Calculated properties

* atomic P on the Si-terminated CoSi2(111) surface, 2.0 P atoms/nm², most stable site: rev-vdW-DF2 maximum displacement of the host atoms 0.25 Å, elastic strain energy stored in the host lattice 0.38 eV
* subsurface N interstitial in Ir(100), 1.7 N atoms/nm², lowest-energy site within 2.15 Å below the surface: rev-vdW-DF2 (remark: the real surface reconstructs, unlike this one) maximum displacement of the host atoms 0.60 Å, elastic strain energy stored in the host lattice 2.20 eV